Within r2SCAN+SOC, YHfP2 (R-3m) is found to have a N(E) within ~0.2 eV of E_F of 0.340 states/eV per atom and an avg. Fermi velocity v_F of 7.087 10⁵ m/s.